DFT results

With optB88-vdW, we obtain for Cu2HgGeSe3Te (No. 8) a density of states within about 0.4 eV of the Fermi level of 0.154 states/eV per atom.
Calculations on ScTiZr6Cu4 (I4mm) (-2.4% biaxial strain in the (001) plane) with r2SCAN+SOC yield a density of states within about 0.4 eV of the Fermi level of 0.686 states/eV per atom.
Calculations on SrAuBi (No. 216) with AM05 yield a density of states within about 0.4 eV of the Fermi level of 0.161 states/eV per atom.
Calculations on CsK3Cu3Ag (No. 25) with DFT (r2SCAN) yield a density of states within about 0.4 eV of the Fermi level of 0.355 states/eV per atom, a highest zone-centre vibration of the computed cell of 233.4 cm⁻¹ and an energy of mixing from Cs4Cu3Ag and K4Cu3Ag in the Pmm2 structure of 8.089 meV/atom.
With HISS, we obtain for Mg2Sc2Ni (No. 69) a density of states within about 0.4 eV of the Fermi level of 0.403 states/eV per atom.
Calculations on Cu3AsSe2S2 (No. 35) with HSE12 yield a density of states within about 0.4 eV of the Fermi level of 0.137 states/eV per atom and an energy of mixing from Cu3AsS4 and Cu3AsSe4 in the P-43m structure of 7.039 meV/atom.
With BLYP, we obtain for Ta3OsRu2Fe3Zn3 (Imm2) a density of states within about 0.4 eV of the Fermi level of 0.865 states/eV per atom, a spin polarisation near the Fermi level of -45.86 % and a largest spin moment on one atom of 0.806 μB.
With r2SCAN-L, we obtain for Sr3ZnCuO5 (Imm2) a density of states within about 0.4 eV of the Fermi level of 0.076 states/eV per atom.
Calculations on La3LuLi4O4 (No. 107) (keeping the La3LuAg4O4 lattice) with DFT (PBEsol) yield a density of states within about 0.4 eV of the Fermi level of 0.469 states/eV per atom.
With vdW-DF-cx, we obtain for rock-salt ZrC (Fm-3m) a density of states within about 0.4 eV of the Fermi level of 0.158 states/eV per atom.
Calculations on Gd5YAg4Al2 (No. 139) with DFT (r2SCAN) yield a density of states within about 0.4 eV of the Fermi level of 0.706 states/eV per atom, a spin polarisation near the Fermi level of 23.08 %, a highest zone-centre vibration of the computed cell of 241.8 cm⁻¹, a largest spin moment on one atom of 7.298 μB and an energy of mixing from Y3Ag2Al and Gd3Ag2Al in the P4/mmm structure of 0.418 meV/atom.
With N12, we obtain for ordered Hf0.5Ti0.5Ta4Mo (No. 2) a density of states within about 0.4 eV of the Fermi level of 1.237 states/eV per atom and an energy of mixing from TiTa4Mo and HfTa4Mo in the C2/m structure of 6.410 meV/atom.
Calculations on ordered W0.75Mo0.25Ta2 (No. 71) with LDA (VWN) yield a density of states within about 0.4 eV of the Fermi level of 0.967 states/eV per atom.
With DFT (r2SCAN), we obtain for MgMn2Zn4O7 (No. 160) (keeping the MgCd2Zn4O7 lattice) a density of states within about 0.4 eV of the Fermi level of 0.068 states/eV per atom, a spin polarisation near the Fermi level of 90.05 % and a largest spin moment on one atom of 4.220 μB.
With HSE12s, we obtain for V3Cr2W7 (No. 71) (ε_biax = +1.2% in the (100) plane) a density of states within about 0.4 eV of the Fermi level of 0.435 states/eV per atom, an energy relative to the unstrained cell of 5.553 meV/atom and a mean in-plane stress, positive in tension of 5.086 GPa.
Calculations on HfTiW4 (F-43m) with SCAN yield a density of states within about 0.4 eV of the Fermi level of 0.469 states/eV per atom.